- Mo4V5CrCo2 (C2/m): DFT-r2SCAN Debye temperature from elastic wave velocities 431.0 K
- AlRuLa (C2/m, no. 12): DFT-r2SCAN Debye temperature from elastic wave velocities 263.9 K
- ZrU2 (P6/mmm, no. 191): DFT-PBEsol Debye temperature from elastic wave velocities 278.9 K
- Hf2MoPb (P4/mmm): DFT-r2SCAN Debye temperature from elastic wave velocities 234.8 K
- GaBPAs (Pmm2, no. 25): DFT-PBEsol Debye temperature from elastic wave velocities 515.4 K
- In3Ra2BaSi3H3 (R3, no. 146): DFT-PBEsol Debye temperature from elastic wave velocities 268.2 K
- SnAuZr (P6_3/mmc, no. 194): PET-OMAD-S (machine-learned potential) Debye temperature from elastic wave velocities 238.1 K
- Ag5Sc (C2/m, no. 12): DFT-PBEsol Debye temperature from elastic wave velocities 246.5 K
- SrGeF (R-3m, no. 166): PBEsol+D3 Debye temperature from elastic wave velocities 334.0 K
- AlWTi2 (P4/mmm, no. 123): optPBE-vdW Debye temperature from elastic wave velocities 390.4 K
- Sn3Ti3ZrHf2 (Amm2, no. 38): DFT-r2SCAN Debye temperature from elastic wave velocities 314.4 K
- Bi2MgCaRb2 (P-4m2, no. 115): DFT-HSE06 Debye temperature from elastic wave velocities 148.3 K